Simulation summary

formula & space group & case & method & remark & isotropic ²⁹Si hyperfine coupling a [MHz] & axial ²⁹Si hyperfine coupling b (A∥ = a + 2b) [MHz] \\
\hline
4H-SiC & P63mc & Pt on the Si site (PtSi), 4H polytype, charge +1, spin 1/2, on the hexagonal site of Si, about Cs symmetry, nucleus: Si with 4 C at 1.86 to 1.88 Å, 3.15 Å from the atom with the most spin & DD-PBE0 on HSE06 geometries & the isotropic part lacks core polarization & 10.8 & -0.88 \\
beta-Si3N4 & P63/m & Ir on Si's site, charge 0, spin 1/2, about Cs symmetry, nucleus: Si with 4 N at 1.69 to 1.74 Å, 3.13 Å from the atom with the most spin, mean of 2 alike & HSE06 hybrid DFT & the isotropic part lacks core polarization & -26.4 & -1.91 \\
diamond cubic Si & - & Na–Zn defect pair (Na_i–Zn_Si), charge 0, spin 1/2, about Cs symmetry, nucleus: Si with 3 Si at 2.33 to 2.41 Å, 1 Zn at 2.71 Å and 1 Na at 2.77 Å, with the most spin & PBEsol on HSE06 geometries & probably depends on the cell's size; the isotropic part lacks core polarization & -69.1 & -24.2 \\
HfSiO4 & I41/amd & Y–Ti defect pair (YHf–TiHf), charge 0, spin 1/2, about C1 symmetry, nucleus: Si with 4 O at 1.58 to 1.67 Å, 1.67 Å from the atom with the most spin & DD-PBE0 on HSE06 geometries & the isotropic part lacks core polarization & 18.8 & -0.76 \\
zinc-blende SiGe & F-43m & interstitial vanadium (V, which isn't a vacancy), an ordered alloy, charge +1, spin 2, about Td symmetry, nucleus: Si with 4 Ge at 2.40 Å, 6.06 Å from the atom with the most spin, mean of 12 alike & PBEsol on HSE06 geometries & the ground state is unsure; not a gapped ground state in this method; the isotropic part lacks core polarization & -2.60 & -0.19 \\
alpha-quartz SiO2 & - & K–Zr defect pair (K_i–Zr_Si), charge 0, spin 1/2, about C1 symmetry, nucleus: Si with 4 O at 1.58 to 1.63 Å, 3.23 Å from the atom with the most spin & PBEsol on HSE06 geometries & this charge is never the stable one; the isotropic part lacks core polarization & -9.73 & -0.53 \\